First-principles data

1. MnP-type NiSi (Pnma): DFT-PBE maximum first-shell Si–neighbour separation r$_{max}$ 2.668 angstrom
2. TiSiN$_2$O (Cc), biaxial ε$_∥$ = -1.2%, (001) plane: DFT-PBEsol maximum first-shell Si–neighbour separation r$_{max}$ 1.732 angstrom, strain along the (001) plane normal 0.899 %
3. ordered Si$_{0.5}$Ge$_{0.5}$ (P2/c), biaxial ε$_∥$ = +3%, (001) plane: DFT-PBE maximum first-shell Si–neighbour separation r$_{max}$ 2.855 angstrom, strain along the (001) plane normal -1.387 %
4. Si4CSn3 (Pm), +2.4% uniaxial strain along [100]: DFT (r2SCAN) maximum first-shell Si–neighbour separation r$_{max}$ 2.715 angstrom, strain averaged over the two transverse directions -0.695 %